crystal, symmetry, system, theory, remark, result
diamond cubic silicon, "Fd-3m, no. 227", "substitutional Mo (Mo_Si), charge -1, 1 unpaired electron, no free-carrier scattering, 1e20 defects/cm³", HSE06 (partly with r2SCAN force constants) + T-matrix and Boltzmann transport, "the same calculation in r2SCAN missed its lab check on dopants that give free carriers; leaves out scattering by the defect's spin or reorientation; from a small supercell, whose images affect the defect strongly; the force constants are rough", mean rate of pure mass-difference scattering of phonons by defects at 1 THz 0.17 ns⁻¹; mean rate of pure mass-difference scattering of phonons by defects at 1.5 THz 1.1 ns⁻¹; mean rate of pure mass-difference scattering of phonons by defects at 2 THz 5.3 ns⁻¹; mean rate of pure mass-difference scattering of phonons by defects at 3 THz 160 ns⁻¹; mean rate of pure mass-difference scattering of phonons by defects at 4 THz 93 ns⁻¹; mean rate of pure mass-difference scattering of phonons by defects at 6 THz 52 ns⁻¹
4H-silicon carbide, -, "substitutional Ca impurity at the C site (Ca_C), 4H polytype, hexagonal (h) C site, charge +3, 1 unpaired electron, Ca relaxed off the site, no free-carrier scattering, 1e20 defects/cm³", r2SCAN + T-matrix and Boltzmann transport, "this method missed its lab check on dopants that give free carriers; leaves out scattering by the defect's spin or reorientation; rough, as its electronic state depends on the k-points", mean rate of pure mass-difference scattering of phonons by defects at 2 THz 0.075 ns⁻¹; mean rate of pure mass-difference scattering of phonons by defects at 3 THz 0.42 ns⁻¹; mean rate of pure mass-difference scattering of phonons by defects at 4 THz 1.5 ns⁻¹; mean rate of pure mass-difference scattering of phonons by defects at 6 THz 13 ns⁻¹; mean rate of pure mass-difference scattering of phonons by defects at 8 THz 70 ns⁻¹; mean rate of pure mass-difference scattering of phonons by defects at 12 THz 29 ns⁻¹
B4 zinc oxide, -, "substitutional Cu impurity at the Zn site (Cu_Zn), charge +1, 2 unpaired electrons, no free-carrier scattering, 1e20 defects/cm³", r2SCAN + T-matrix and Boltzmann transport, this method missed its lab check on dopants that give free carriers; leaves out scattering by the defect's spin or reorientation; the change in the bonds probably reaches beyond the atoms calculated; sensitive to a small gap between the defect's levels, mean rate of pure mass-difference scattering of phonons by defects at 1.5 THz 0.00079 ns⁻¹; mean rate of pure mass-difference scattering of phonons by defects at 2 THz 0.0029 ns⁻¹; mean rate of pure mass-difference scattering of phonons by defects at 3 THz 0.042 ns⁻¹; mean rate of pure mass-difference scattering of phonons by defects at 4 THz 0.064 ns⁻¹
ZnTe, F-43m, "Mg on Zn's site, neutral, 1e20 defects/cm³", HSE06 (partly with r2SCAN force constants) + T-matrix and Boltzmann transport, the same calculation in r2SCAN missed its lab check; the change in the bonds probably reaches beyond the atoms calculated, mean rate of pure mass-difference scattering of phonons by defects at 0.5 THz 0.0096 ns⁻¹; mean rate of pure mass-difference scattering of phonons by defects at 1 THz 0.23 ns⁻¹; mean rate of pure mass-difference scattering of phonons by defects at 1.5 THz 2.8 ns⁻¹; mean rate of pure mass-difference scattering of phonons by defects at 2 THz 12 ns⁻¹
MgO, Fm-3m, "As on Mg's site, neutral, 1 unpaired electron, 1e20 defects/cm³", PBEsol (partly with r2SCAN force constants) + T-matrix and Boltzmann transport, the same calculation in r2SCAN missed its lab check; leaves out scattering by the defect's spin or reorientation, mean rate of pure mass-difference scattering of phonons by defects at 2 THz 0.56 ns⁻¹; mean rate of pure mass-difference scattering of phonons by defects at 3 THz 4.5 ns⁻¹; mean rate of pure mass-difference scattering of phonons by defects at 4 THz 34 ns⁻¹; mean rate of pure mass-difference scattering of phonons by defects at 6 THz 140 ns⁻¹; mean rate of pure mass-difference scattering of phonons by defects at 8 THz 30 ns⁻¹; mean rate of pure mass-difference scattering of phonons by defects at 12 THz 18 ns⁻¹
w-aluminum nitride, -, "substitutional Ti impurity at the Al site (Ti_Al), charge -1, 2 unpaired electrons, no free-carrier scattering, 1e20 defects/cm³", HSE06 (partly with r2SCAN force constants) + T-matrix and Boltzmann transport, the same calculation in r2SCAN missed its lab check on dopants that give free carriers; leaves out scattering by the defect's spin or reorientation, mean rate of pure mass-difference scattering of phonons by defects at 2 THz 0.075 ns⁻¹; mean rate of pure mass-difference scattering of phonons by defects at 3 THz 0.44 ns⁻¹; mean rate of pure mass-difference scattering of phonons by defects at 4 THz 1.7 ns⁻¹; mean rate of pure mass-difference scattering of phonons by defects at 6 THz 22 ns⁻¹; mean rate of pure mass-difference scattering of phonons by defects at 8 THz 41 ns⁻¹; mean rate of pure mass-difference scattering of phonons by defects at 12 THz 32 ns⁻¹
indium gallium zinc oxide, "R3m, no. 160", "substitutional B impurity at the Ga site (B_Ga), ordered model, charge +2, B relaxed off the site, no free-carrier scattering, 1e20 defects/cm³", PBEsol (partly with r2SCAN force constants) + T-matrix and Boltzmann transport, "the same calculation in r2SCAN missed its lab check on dopants that give free carriers; the real, disordered material conducts heat much less well", mean rate of pure mass-difference scattering of phonons by defects at 1.5 THz 0.37 ns⁻¹
β-silicon nitride, -, "substitutional H impurity at the N site (H_N), 2c (on the threefold axis) N site, charge -2, H relaxed off the site, like an interstitial beside a vacancy, no free-carrier scattering, 1e20 defects/cm³", r2SCAN + T-matrix and Boltzmann transport, this method missed its lab check on dopants that give free carriers; this method makes the pure crystal's conductivity far too high, mean rate of pure mass-difference scattering of phonons by defects at 2 THz 0.026 ns⁻¹; mean rate of pure mass-difference scattering of phonons by defects at 3 THz 0.17 ns⁻¹; mean rate of pure mass-difference scattering of phonons by defects at 4 THz 0.33 ns⁻¹; mean rate of pure mass-difference scattering of phonons by defects at 6 THz 2.1 ns⁻¹; mean rate of pure mass-difference scattering of phonons by defects at 8 THz 9.1 ns⁻¹; mean rate of pure mass-difference scattering of phonons by defects at 12 THz 16 ns⁻¹